DFT results

SiC (space group P63mc), S on C's site at the C core of the basal 90° Shockley partial, 4H polytype, Burgers vector 1/3⟨1-100⟩, line along ⟨11-20⟩, glide plane (0001), core structure: glide set, with the double-period reconstruction, one defect per 12.3 Å of line | r2SCAN meta-GGA | nearest-neighbor distance of S in bulk, q = +2: 2.18 Å | net charge on the sulfur atom from Löwdin population analysis, for the bulk defect with total charge +2: 0.00 e